First-principles data

LAK on r²SCAN geometries predicts that a Zn atom (bonded to 4 O at 1.91 to 2.03 Å) in amorphous Ga-Zn-O with Ga:Zn = 5:1 (defect-free, quenched sample 3) (remark: such values missed their lab check; a learned potential made the glass) has a ⁶⁷Zn NMR quadrupolar coupling parameter C_Q of -16.8 MHz.
r²SCAN on HSE06 geometries predicts that B on Si's site next to S on O's site in alpha-quartz SiO2 in P3221 (charge +2, spin 1/2, about C1 symmetry, nucleus: O with 1 S at 1.58 Å and 1 Si at 1.74 Å, 1.58 Å from the atom with the most spin) (remark: in a test radical the isotropic part was over 25% off the all-electron value) has a ¹⁷O hyperfine coupling (Axx + Ayy + Azz)/3 of -32.8 MHz and a ¹⁷O anisotropic hfi parameter (A∥ − a)/2 of -32.9 MHz.
DFT (LDA) gives monoclinic (P21/c) HfO2 with Sc on 6.25% of the cation sites and Mo on 3.12% of the cation sites (stress-free, one quasi-random Hf29Sc2MoO64 cell) (remark: not checked against measurements) a mean electronic dielectric constant of 5.16.
rev-vdW-DF2 gives an adsorbed P monomer on the clean (001) surface of beta-Mo₂N (remark: not checked against measurements) an Eb of the adatom relative to the free atom (negative = bound) of -5.794 eV.